Compound	Case	Method	Remark	Initial-state In 1s core-level shift (CLS) from the mean In binding energy in the defect-free film [eV]	In 1s binding energy shift in the initial-state approximation, relative to the same atom without the defect [eV]
amorphous form of InGaZnO4	In atom (bonded to 5 O; 3.45 Å from the defect) at an O vacancy (charge 0; the missing O was bonded to 1 Ga and 2 Zn; nearest metals Zn at 1.6 Å, Ga at 1.7 Å, Zn at 1.8 Å, Zn at 2.7 Å and Zn at 3.3 Å)	r2SCAN meta-GGA	not checked against measurements; a learned potential made the glass; with the core hole its sign may differ	-0.07	0.00